First-principles data

According to r2SCAN for the defects, against the other code's G0W0 band edges, rutile SnO2 (P42/mnm) has a p-type doping limit above G0W0's valence-band top of 1.01 eV and a n-type doping limit below G0W0's conduction-band bottom of -2.48 eV.